Computed values

## PbHgF₆ (space group I4₁22)
DFT (PBEsol) results
atomic volume: 13 Å^3/atom

## LaCdAsO (space group P4/nmm)
DFT (PBE) results
atomic volume: 21 Å^3/atom